Calculated properties

Task: estimate the r²SCAN+rVV10 result for scandium yttrium gallium nitride (Sc$_3$Y$_2$Ga$_2$N$_7$) (R3m) (under biaxial strain of +2.4% in the (0001) plane).
Answer: theoretical bandgap energy 0.80 eV

Q: What does evGW0@PBEsol give for Na$_2$CdGeSe$_3$Te (Cm) (with the lattice vectors of Ag$_2$CdGeSe$_3$Te)?
A: The theoretical min. direct gap is 2.115 eV.

Task: estimate the DFT-LDA result for SiGe (R3m) (remark: doubtful: it includes the strain energy of another functional's geometry).
Answer: energy relative to the P4322 ordering 0.722 meV atom⁻¹

Q: What does DFT (PBEsol) give for ScGa intermetallic (Pnma) (with the lattice vectors of ScSi)?
A: The theoretical bandgap energy is 0.00 eV.

Task: estimate the SevenNet-l3i5 (machine-learned potential) result for copper calcium aluminum selenide (CuCaAlSe$_3$) (Cm).
Answer: average volume per atom 25.9 Å³ per atom

Task: estimate the PBEsol+DMFT result for Cd$_2$Mn$_2$SSe$_3$ (P1) (uniaxially strained by +1.2% along [001]).
Answer: max. long-lived d moment (PM state) 4.820 Bohr magnetons and max. d-shell μ$_{inst}$ 4.839 Bohr magnetons

Q: What does r2SCAN meta-GGA give for TaPt intermetallic (Pmma)?
A: The S-wave velocity of the polycrystalline material is 2.347 km s⁻¹ and the elastic Debye temperature θ$_D$ is 309.5 K.

Q: What does DFT (PBEsol) give for CdHg2Zn2Se5 (R3m) (R3m order with 25% unlike pairs)?
A: The average volume per atom is 26.1 Å³ per atom.

In the lab, unstrained Se (trigonal, P3121) shows a hole mass of 1.4 m_e (density-of-states).
Task: estimate the r²SCAN+D3(BJ) result for Se (C222$_1$) (uniaxially strained by -3% along [010]) (remark: doubtful: it relaxed to a cell whose proportions differ from the given one's by over 8%).
Answer: harmonic mean of the directional hole effective masses 0.844 m_0, E$_{strained}$ − E$_{unstrained}$ 0.928 meV atom⁻¹ and uniaxial stress σ (positive in tension) -0.225 GPa

Q: What does MEAM (force field) give for CoPd intermetallic (Pmma) (under biaxial strain of +1.5% in the (001) plane)?
A: The average volume per atom is 13.2 Å³ per atom.

Q: What does EAM (force field) give for NiTi intermetallic (P31m) (uniaxially strained by +1% along [0001]) (remark: doubtful)?
A: The E$_{strained}$ − E$_{unstrained}$ is 0.954 meV atom⁻¹ and the uniaxial stress σ (positive in tension) is 2.135 GPa.

Task: estimate the r2SCAN meta-GGA result for Y4CGa2 (I4/mmm).
Answer: elastic constant C$_{44}$ 17.71 GPa, Poisson's ratio (Hill) 0.300, longitudinal wave velocity of the polycrystalline aggregate 4.728 km s⁻¹, S-wave velocity of the polycrystalline material 2.526 km s⁻¹ and elastic Debye temperature θ$_D$ 290.9 K